With r2SCAN, we obtain for TiAl in P4/mmm (L10 structure, in tension along [100], other stresses relaxed) (remark: run without spin, though a magnetic state lies lower at the highest stress) a strain energy (at 1% tensile strain) of 0.7 meV/atom, a strain energy (at 2.5% tensile strain) of 4.3 meV/atom, a strain energy (at 5% tensile strain) of 17.0 meV/atom, a strain energy (at 7.5% tensile strain) of 37.7 meV/atom, a strain energy (at 10% tensile strain) of 65.5 meV/atom and a strain energy (at 12.5% tensile strain) of 99.2 meV/atom.

With r2SCAN, we obtain for an ordered alloy with Li on 1 of 16 Cu sites in Cu in Fm-3m (neutral Cu15Li cell of symmetry Im-3m, in tension along [110], other stresses relaxed) a strain energy (at 1% tensile strain) of 0.5 meV/atom, a strain energy (at 2.5% tensile strain) of 2.8 meV/atom, a strain energy (at 5% tensile strain) of 9.5 meV/atom, a strain energy (at 6.2% tensile strain) of 13.6 meV/atom, a strain energy (at 7.5% tensile strain) of 17.9 meV/atom and a strain energy (at 8.1% tensile strain) of 20.0 meV/atom.